Crystal & Space group & System & Method & Remark & Result & lab value \\
\hline
NaCo2Si3 & Cmcm & - & r2SCAN+rVV10 & - & magnetic moment 0.0 Bohr magnetons per atom & - \\
orthorhombic ScSbO$_4$ & Cmmm & - & HSE & - & calculated E$_g$ (direct) 3.50 eV & - \\
monoclinic AlLa$_2$Ge$_2$ & C2/c & - & r2SCAN+rVV10 & - & magnetic moment 0.1 Bohr magnetons per atom & - \\
triclinic MgSi$_2$O$_5$ & P$\bar{1}$ & - & r2SCAN+rVV10 & - & magnetic moment 0.0 Bohr magnetons per atom & - \\
monoclinic In$_2$Ag$_2$TeS$_3$ & C2 & - & HSE & - & calculated E$_g$ (direct) 1.30 eV; calculated E$_g$ (with SOC) 1.25 eV & - \\
orthorhombic Cu$_2$SiTeS$_2$ & Imm2 & - & r2SCAN+rVV10 & - & area-averaged γ of the equilibrium crystal shape (ECS) 0.552 J m-2 & - \\
tetragonal AlFeMn (102) & P4/nmm & - & r²SCAN & - & γ$_{surf}$ 1.8 J m-2 & - \\
Ga2AlAsTe3 & Cc & - & HSE & - & magnetic moment 0.0 Bohr magnetons per atom & - \\
monoclinic germanium arsenide & - & - & optB86b-vdW & - & magnetic moment 0.0 Bohr magnetons per atom & - \\
triclinic Ir$_4$BeBa$_5$O$_{18}$ & P1 & - & r²SCAN & - & magnetic moment 0.1 Bohr magnetons per atom & - \\
Ag8Hf4NbO4(PO4)7 & P1 & - & r2SCANh & - & magnetic moment 0.0 Bohr magnetons per atom & - \\
orthorhombic FeTaSi$_2$ & Immm & - & r²SCAN & - & shear modulus G 132 GPa; modulus of elasticity 328 GPa & - \\
hexagonal Sn$_6$Fe$_6$Tm (20$\bar{2}$1) & P6/mmm & - & r²SCAN & - & γ$_{surf}$ 1.1 J m-2 & - \\
tetragonal TiHf$_2$Si$_2$ & P4/mbm & - & r²SCAN & - & max. atomic moment 0.66 Bohr magnetons; volume magnetization μ$_{0M}$ 0.00 T; magnitude of the spin polarization at the Fermi level 0.00 %; FM stabilisation energy against the most favourable competing order -29 meV per magnetic atom & - \\
chalcopyrite ZnSiP2 & I-42d & (110) surface, atoms: as cut & HSE06, as a correction to r2SCAN+rVV10 & - & HSE06 ionization potential 5.68 eV; EA (HSE06) 3.71 eV & - \\
tetragonal AgCaF$_4$ & I4/mcm & - & r²SCAN & - & mean atomic volume 14 Å³/atom & - \\
ZrTa3C4 & I4/mmm & dilute S solute & r²SCAN & - & E$_{sol}$(S_C) 0.39 eV; enthalpy of solution of S substituting for C at the solubility limit 2.53 eV; relaxation volume of S on the C site 10.8 Å³ & - \\
HfZr2O6 & Pnnm & - & r²SCAN & - & shear modulus G 102 GPa; modulus of elasticity 264 GPa & - \\
SrBiSbO6 & P312 & - & r²SCAN & - & magnetic moment 0.0 Bohr magnetons per atom & - \\
Zr4NiZn & I422 & - & r²SCAN & - & mean atomic volume 19 Å³/atom & - \\
monoclinic Sn$_{16}$Cu$_{47}$Li & Cm & - & r²SCAN & - & B$_0$ 121 GPa & - \\
ikunolite (Bi$_4$S$_3$) & R$\bar{3}$m & - & rev-vdW-DF2 & - & crystallographic density D$_x$ 7.79 g/cm3; E$_{hull}$ (compound itself excluded from the hull) 28 meV/atom; density of states at the Fermi energy 0.16 per eV per atom & density 7.97 g/cm³ (ikunolite) \\
cubic RhZrSb & F$\bar{4}$3m & - & r²SCAN & another defect is cheaper & formation energy E$_f$ of the most favorable swap defect between two different elements 5.58 eV & - \\
hexagonal Sn$_3$Hf$_5$ (10$\bar{1}$2) & P6$_3$/mcm & - & r²SCAN & - & E$_{vac}$ − E$_F$ 4.1 eV & - \\
monoclinic Rh$_4$Ce$_4$Si$_3$ & C2/c & - & r²SCAN & - & shear modulus G 35 GPa; modulus of elasticity 93 GPa & - \\
trigonal barium tetragermanate & P321 & start: r²SCAN & GW (G0W0@r2SCAN) & - & calculated bandgap 6.2 eV & - \\
monoclinic Ta$_8$ZrMgLu$_6$O$_{32}$ & C2 & no spin & r2SCANh & - & mean atomic volume 12 Å³/atom & - \\
triclinic Ru$_{11}$CoO$_{48}$ & P1 & - & r2SCAN+rVV10 & the magnetic order is undecided & magnetic moment 0.1 Bohr magnetons per atom & - \\
monoclinic Ru$_2$BaO$_8$ & C2/m & - & r²SCAN & the magnetic order is undecided & max. atomic moment 0.39 Bohr magnetons; volume magnetization μ$_{0M}$ 0.13 T; magnitude of the spin polarization at the Fermi level 100 %; FM stabilisation energy against the most favourable competing order 4 meV per magnetic atom & - \\
monoclinic TmPt$_{3}$Si$_{2}$ & C2/m & - & r²SCAN & - & formation enthalpy -1.1 eV per atom & - \\
hexagonal Sn$_3$Zr$_5$B (10$\bar{1}$0) & P6$_3$/mcm & - & the study of adsorption in BEEF-vdW (on RPBE's structures) & - & BEEF-vdW error estimate for E$_{ads}$(H) 0.08 eV; σ(E$_{ads}$) of OH from the BEEF-vdW ensemble 0.30 eV; Bayesian error estimate (BEEF-vdW) for the difference in hydrogen and OH adsorption energies 0.24 eV & - \\
rhombohedral Mo$_2$W$_3$Nb$_2$ (21$\bar{3}$7) & R$\bar{3}$m & - & r²SCAN & - & E$_{vac}$ − E$_F$ 4.0 eV & - \\